DFT results

Within r2SCAN meta-GGA, KAlTi3O8 [Cm] is found to have a shear modulus G of 56 GPa and a Young modulus of 149 GPa.
Within r2SCAN+U, Ni5MnO4(BO3)2 [Pnma] is found to have a shear modulus G of 87 GPa and a Young modulus of 226 GPa.
Within r2SCAN meta-GGA, Nb5W2 [I4/mmm] is found to have a shear modulus G of 46 GPa and a Young modulus of 129 GPa.
Gd3V2N6 [I4/mmm] was studied in r2SCAN meta-GGA, where its shear modulus G equals 100 GPa and its Young modulus equals 254 GPa.
Ag3BiTe3 [R-3] was studied in r2SCAN meta-GGA, where its shear modulus G equals 14 GPa and its Young modulus equals 38 GPa.
Within r2SCAN meta-GGA, YRhSi [Pnma] is found to have a shear modulus G of 67 GPa and a Young modulus of 171 GPa.
Within r2SCAN meta-GGA, LiV2N3 [Cmcm] is found to have a shear modulus G of 73 GPa and a Young modulus of 181 GPa.
Ag2HgSiSe4 [I-42m] was studied in r2SCAN meta-GGA, where its shear modulus G equals 14 GPa and its Young modulus equals 39 GPa.
Within GGA-PBEsol, ZrMoN [P4/nmm] is found to have a shear modulus G of 145 GPa and a Young modulus of 368 GPa.
Hf3ZnO [Cmcm] was studied in r2SCAN meta-GGA, where its shear modulus G equals 89 GPa and its Young modulus equals 226 GPa.
Mg2RhAg [P4/mmm] was studied in r2SCAN+rVV10, where its shear modulus G equals 45 GPa and its Young modulus equals 116 GPa.
Within r2SCAN+rVV10, Tl2Re3Se6 [C2/c] is found to have a shear modulus G of 21 GPa and a Young modulus of 54 GPa.
Within r2SCAN meta-GGA, NaAu9Zn3 [C2/m] is found to have a shear modulus G of 21 GPa and a Young modulus of 60 GPa.
Within r2SCAN meta-GGA, Pt5Se8 [F-43m] is found to have a shear modulus G of 28 GPa and a Young modulus of 76 GPa.
Within r2SCAN+rVV10, HoAgTe2 [P-421m] is found to have a shear modulus G of 24 GPa and a Young modulus of 62 GPa.
Sc4GeTe4 [C2/m] was studied in r2SCAN meta-GGA, where its shear modulus G equals 34 GPa and its Young modulus equals 83 GPa.